HISS predicts that Pt₄Ag in No. 12 has a volume of 15.4 A^3/atom. GW (G0W0 from r2SCAN) predicts that Be₂H₃BO₅ in No. 1 has a calculated bandgap of 8.58 eV. PBEsol predicts that Fe substituting for Mn in MnCo2Al4 in R-3m (1 in 6) has an energy of substitution of 0.08 eV. HSE06 gives a (100) slab of CaMg₂Cu₄ (about 13 Å thick (on the ordered crystal's own axes), with Li for the outermost Cu) a density of electronic states g(E) within roughly 0.2 eV on either side of the Fermi level of 0.391 states/eV per atom. r²SCAN gives the (010) surface of LaAu3Ge in Cm (13.0 Å film) a density of electronic states g(E) within roughly 0.2 eV on either side of the Fermi level of 0.438 states/eV per atom. HSE06 gives the RbNa₄I₅(010) surface in No. 12 (6.9 Å film) a calculated bandgap of 3.90 eV. PET-OMAD-S (machine-learned potential) gives La₄Ga₃Tl in No. 25 a volume of 28.0 A^3/atom. TM predicts that the (100) surface of PdAu6In2 in C2/m (8.9 Å film) (remark: doubtful) has a density of electronic states g(E) within roughly 0.2 eV on either side of the Fermi level of 0.283 states/eV per atom. PBEsol predicts that neutral v_{Sb} (site 6 of 7) in In₇GaAsSb₇ in No. 8 (48-atom cell) has a calculated HOMO-LUMO gap of 0.000 eV. PET-OMAD-S (machine-learned potential) gives Ta2BP in P63/mmc a GH of 138.9 GPa, an isotropic Young's modulus in the Voigt–Reuss–Hill (VRH) scheme of 343.1 GPa, an elastic constant C11 of 341.1 GPa, an elastic constant C12 of 122.3 GPa, an elastic constant C13 of 156.5 GPa and an elastic constant C33 of 405.7 GPa. LDA gives Te substituting for I in La2GeI2 in R-3m (7.14% Te) (remark: doubtful) a total spin moment per cell of 0.000 μB and a largest on-site spin moment of 0.000 μB. PBEsol gives Au_{Ag} in Ti₃Ag in No. 129 (1 in 8) an energy of substitution of -0.63 eV. LDA gives neutral v_{Sb} (next to 5 Ga and 2 Sb) in InGa₃AsSb₃ in No. 8 (32-atom cell) a density of electronic states g(E) within roughly 0.4 eV on either side of the Fermi level of 0.396 states/eV per atom. PET-MAD-S 1.6 (machine-learned potential) gives neutral v_{Sn} in La₂SnGe₂ in No. 127 (30-atom cell, from the pure elements) a ΔEf of 0.96 eV. SOGGA predicts that Ca₂Pd₂SnGe₃ in No. 8 (remark: doubtful: it includes the strain energy of another functional's geometry) has a ΔEf of -0.67 eV/atom. r2SCAN+rVV10 predicts that the Mg₄Sc₅Ni(110) surface in No. 123 (9.0 Å film) has a magnetic moment per atom of 0.23 Bohr magnetons per atom.